| crystal | space group | system | theory | remark | result |
|---|---|---|---|---|---|
| As6Ga3In4P | #1 | neutral In on the Ga site (In_Ga) (site 1 of 3), supercell of 28 atoms | PBEsol | - | computed gap between filled and empty levels 0.000 eV |
| AgCu6 | I4/mmm | Au substituting for Ag, 1 in 5 | PBEsol | - | substitution energy -0.30 eV |
| BMg3N3 | #123 | Be atom occupying a B lattice site (Be_B), 1-in-8 replacement | r²SCAN | - | lattice constant a 3.080 Å; lattice constant c 7.853 Å; mean distance from the doped site to its 2 nearest neighbours 1.516 Å; change in volume per atom -0.165 % |
| MgPb3S3Se | #38 | - | PBEsol | - | volume 24.5 Å³ per atom |
| ScAl2Si | I-4m2 | - | HSE06 | - | density of states within about 0.4 eV of the Fermi level 0.291 states/eV per atom |
| BaPtSn3 | #107 | neutral Pt monovacancy (V_Pt), 25-site supercell, all Δμ = 0 relative to the elemental phases | PBEsol | - | defect formation energy 1.98 eV |
| GeHf3O8 | #121 | Ga atom occupying a Ge lattice site (Ga_Ge), 1-in-4 replacement | r²SCAN+rVV10 | - | computed widest gap near the Fermi level 5.204 eV; computed gap between filled and empty levels 0.000 eV |
| ordered GaTe0.5S0.5 | - | neutral S on the Te site (S_Te) in a sheet, supercell of 32 atoms | PBEsol | doubtful | electron affinity 4.27 eV |
| FeGe2LaRu | #119 | neutral C at an interstitial site (C_i), supercell of 25 atoms | HSEsol | - | density of states within about 0.4 eV of the Fermi level 0.362 states/eV per atom |
| Ga2NP | #8 | neutral Li at an interstitial site (Li_i), supercell of 24 atoms | r²SCAN | - | largest shift of a host atom 0.153 Å |
| CNTi3Zn | #164 | - | r²SCAN | - | density of states within about 0.4 eV of the Fermi level 0.437 states/eV per atom |
| CoIr5 | #189 | (10-10) slab, 4.0 Å thick | PBEsol | not the ground state | density of states within about 0.2 eV of the Fermi level 1.363 states/eV per atom; spin polarisation near the Fermi level -33.34 % |
| H2Cu3O2F4 | P21/c | - | PBEsol+D3(BJ) | not the ground state; doubtful | largest spin moment on one atom 0.596 μB |
| C3HfTaV | #107 | - | HSE03 | - | computed band gap 0.00 eV |
| Ag4Mg6Y | #187 | Ca atom occupying a Mg lattice site (Ca_Mg) (4-fold site), 1-in-18 replacement | MACE-MPA-0 (machine-learned potential) | - | substitution energy 0.22 eV |
| SrAg4 | Fmmm | - | PBEsol | - | computed band gap 0.00 eV |
| B3P2Sb | #156 | neutral B on the P site (B_P) (site 4 of 4), 48-site supercell, all Δμ = 0 relative to the elemental phases | MACE-MPA-0 (machine-learned potential) | - | defect formation energy 2.24 eV |
| Mg5Y | #155 | neutral Mg monovacancy (V_Mg) (next to 9 Mg and 3 Y), supercell size: 24 atoms, chemical potential limit: Mg-rich | HSE06 | doubtful: it includes the strain energy of another functional's geometry | defect formation energy 1.15 eV |
| GeRh5Si2 | #55 | - | MACE-MPA-0 (machine-learned potential) | - | shear modulus (Hill average) 81.34 GPa; Young's modulus (Hill average) 216.1 GPa; highest zone-centre vibration of the computed cell 350.2 cm⁻¹; energy of mixing from Rh5Si3 and Rh5Ge3 in the Pbam structure 18.86 meV/atom; Poisson's ratio (Hill average) 0.329; longitudinal speed of sound in a polycrystal 5.746 km/s |
| PtAgCu2 | P4/mmm | - | PET-OMat-S (machine-learned potential) | - | shear modulus (Hill average) 51.62 GPa; Young's modulus (Hill average) 138.1 GPa; elastic constant C11 216.2 GPa; elastic constant C12 95.33 GPa; elastic constant C13 126.0 GPa; elastic constant C33 158.7 GPa |
| AuPSr | #187 | - | HISS | - | density of states within about 0.4 eV of the Fermi level 0.105 states/eV per atom |
| ordered AlP0.125As0.625Sb0.25 | #6 | neutral Sb on the As site (Sb_As) (site 4 of 5), 48-site supercell, all Δμ = 0 relative to the elemental phases | MS-B86bl | doubtful: it includes the strain energy of another functional's geometry | defect formation energy 0.95 eV |
| Bi2La6Zn | #189 | (10-10) slab, 15.0 Å thick | HSE06 | - | work function 2.72 eV |
| MgIrRhAl | F-43m | - | HSE06 | - | density of states within about 0.2 eV of the Fermi level 0.209 states/eV per atom; mean Fermi velocity 11.54 10⁵ m/s |